DFT results

rev-vdW-DF2 predicts that monoclinic GeBiSbTe4 in P2/m has a formation enthalpy of -0.2 eV atom⁻¹. SCAN gives TaNb2P3 in C2 (remark: doubtful: it includes the strain energy of another functional's geometry) a formation enthalpy of -1.0 eV atom⁻¹.